First-principles data

formula & space group & system & functional & remark & donor ionisation energy (EC − ED) [eV] & deepest defect level measured from the nearest band edge [eV] \\
\hline
NdAlO₃ & I4/mcm, No. 140 & lithium interstitial (Liᵢ) & a hydrogen-like model (on r²SCAN's band mass) & a hydrogen-like estimate; 4f levels left out & 0.01 & 0.01 \\